gaseous Hf(NMe2)3(O2CH), name: tris(dimethylamido)(formato)hafnium / ωB97X-D3(BJ) / smallest N–Hf–O bond angle 90 ° / maximum bond angle θ(N-Hf-O) 147 ° / oxygen–hafnium–oxygen angle 57 °